Simulation summary

ωB97M-V//ωB97X-D3(BJ) gives the reaction BCl₂(OH₂)(g) + e⁻ → BCl₂⁺(g) + H₂O(g) + 2e⁻ (remark: not checked against measurements) a thermochemical onset at 0 K of 7.53 eV.

ωB97M-V//ωB97X-D3(BJ) predicts that the loss of Cl⁻ from SnCl₃(O₂CH) on gas-phase electron attachment to leave neutral SnCl₂(O₂CH) (remark: not checked against measurements) has a thermochemical onset at 0 K of -0.08 eV.

B2GP-PLYP-D3(BJ)//ωB97X-D3(BJ) predicts that the gas-phase dipolar dissociation e⁻ + Ga(GeH₃)Cl₂ → GaCl₂⁻ + GeH₃⁺ + e⁻ (remark: not checked against measurements) has a thermochemical onset at 0 K of 7.76 eV.

B2GP-PLYP-D3(BJ)//ωB97X-D3(BJ) predicts that the gas-phase dissociative electron attachment e⁻ + RuF2 → RuF⁻ + F (remark: not checked against measurements) has a thermochemical onset at 0 K of 3.86 eV.

r²SCAN-D4//ωB97X-D3(BJ) gives the dipolar dissociation (DD) channel e⁻ + FeCl(CO) → Cl⁻ + [Fe(CO)]⁺ + e⁻ (gas phase) (remark: not checked against measurements) a thermochemical onset at 0 K of 8.34 eV.

CCSD(T)//ωB97X-D3(BJ) gives the gas-phase ion-pair formation e⁻ + SiH2(nBu) → SiH2⁻ + nBu⁺ (rearranged) + e⁻ (remark: not checked against measurements) a thermochemical onset at 0 K of 8.66 eV.

r²SCAN-D4//ωB97X-D3(BJ) gives the gas-phase dissociative electron attachment e⁻ + TiCpBr2 → TiBr2⁻ + Cp (remark: not checked against measurements; a ground state's spin is unsure) a thermochemical onset at 0 K of 2.49 eV.

r²SCAN-D4//ωB97X-D3(BJ) predicts that the ionizing electron–molecule collision e + Hf(NH₂) → NH₂ + Hf⁺ + 2e in the gas phase (remark: not checked against measurements; an atom's spin-orbit lowering may be too small) has a thermochemical onset at 0 K of 10.89 eV.

ωB97M-V//ωB97X-D3(BJ) gives the gas-phase dissociative ionization e⁻ + In(MeCp) → In⁺ + MeCp + 2 e⁻ (remark: not checked against measurements) a thermochemical onset at 0 K of 8.80 eV.

PBE0-D3(BJ)//ωB97X-D3(BJ) gives the gas-phase dissociative ionization e⁻ + Ni(EtCp)F → Ni(EtCp) + F⁺ + 2 e⁻ (remark: not checked against measurements) a thermochemical onset at 0 K of 22.66 eV.

PBE0-D3(BJ)//ωB97X-D3(BJ) gives the gas-phase reaction e + AlFBr → AlBr + F⁺ + 2e (remark: not checked against measurements) a thermochemical onset at 0 K of 22.05 eV.

B2GP-PLYP-D3(BJ)//ωB97X-D3(BJ) gives the gas-phase DEA channel SiCl(NH₃) + e⁻ → SiCl⁻ + NH₃ (remark: not checked against measurements) a thermochemical onset at 0 K of -0.32 eV.

PBE0-D3(BJ)//ωB97X-D3(BJ) gives the gas-phase dissociative electron attachment e⁻ + BMe(NMe2)2 → B(NMe2)2⁻ + CH3 (remark: not checked against measurements) a thermochemical onset at 0 K of 4.36 eV.

B2GP-PLYP-D3(BJ)//ωB97X-D3(BJ) predicts that the gas-phase ion-pair formation e⁻ + CF2=C=CF2 → C3F3⁺ + F⁻ + e⁻ (parent molecule: tetrafluoroallene) (remark: not checked against measurements) has a thermochemical onset at 0 K of 9.65 eV.

r²SCAN-D4//ωB97X-D3(BJ) gives the gas-phase ion-pair formation e⁻ + BCl(NMe2) → BCl⁻ + NMe2⁺ + e⁻ (remark: not checked against measurements; a ground state's spin is unsure; the ion is taken intact, though it has a lower isomer) a thermochemical onset at 0 K of 12.27 eV.

PBE0-D3(BJ)//ωB97X-D3(BJ) predicts that the gas-phase dissociative ionization e⁻ + PhNMe2 → Ph⁺ + NMe2 + 2 e⁻ (parent molecule: N,N-dimethylaniline) has a thermochemical onset at 0 K of 12.16 eV.

PBE0-D3(BJ)//ωB97X-D3(BJ) gives the gas-phase dissociative electron attachment e⁻ + InCl2I → InCl2⁻ + I (remark: not checked against measurements) a thermochemical onset at 0 K of -0.61 eV.

r²SCAN-D4//ωB97X-D3(BJ) predicts that the electron-attachment-induced fragmentation of vapor-phase MoO₂Br₂ into MoO₂Br⁻ and neutral Br (remark: not checked against measurements; a ground state's spin is unsure) has a thermochemical onset at 0 K of 1.39 eV.

B2GP-PLYP-D3(BJ)//ωB97X-D3(BJ) gives the electron-attachment-induced fragmentation of vapor-phase SbOF₂ into SbF₂⁻ and neutral O (remark: not checked against measurements) a thermochemical onset at 0 K of 1.75 eV.

PBE0-D3(BJ)//ωB97X-D3(BJ) predicts that the gas-phase ion-pair formation e⁻ + ZnCl2(PMe3) → ZnCl(PMe3)⁺ + Cl⁻ + e⁻ (remark: not checked against measurements) has a thermochemical onset at 0 K of 6.38 eV.

PBE0-D3(BJ)//ωB97X-D3(BJ) predicts that the gas-phase ion-pair formation e⁻ + AlMe2(SMe) → AlMe2⁺ + SMe⁻ + e⁻ (remark: not checked against measurements) has a thermochemical onset at 0 K of 8.31 eV.

ωB97M-V//ωB97X-D3(BJ) gives the gas-phase dissociative electron attachment e⁻ + Si2H5(NiPr2) → NiPr2 + Si2H5⁻ (parent molecule: (diisopropylamino)disilane) (remark: not checked against measurements) a thermochemical onset at 0 K of 1.79 eV.

ωB97M-V//ωB97X-D3(BJ) gives the gas-phase ion-pair formation e⁻ + MoH2 → MoH⁺ + H⁻ + e⁻ (remark: not checked against measurements) a thermochemical onset at 0 K of 9.16 eV.

CCSD(T)//ωB97X-D3(BJ) predicts that the gas-phase ion-pair formation e⁻ + Pt(PMe3) → Pt⁻ + PMe3⁺ + e⁻ (remark: not checked against measurements; includes a large, rough spin-orbit shift) has a thermochemical onset at 0 K of 9.06 eV.